First-principles data

When Na2In3SnPb2 (Pmmm) is calculated with PBEsol (remark: doubtful: it includes the strain energy of another functional's geometry), the energy of mixing from Na2In3Pb3 and Na2In3Sn3 in the Pmmm structure is 2.310 meV/atom.